DFT results

RPBE at r²SCAN's lattice gives the complex formed by a Si dopant on a Hf site and a F dopant on an O site (Si_Hf–F_O) in monoclinic hafnium dioxide (C1-symmetric defect at the 3-fold O site, q = +1) an average distance between the defect Si atom and 2 neighboring O atoms of 1.733 Å and a smallest bond length r(F–Hf) at the defect centre of 2.151 Å.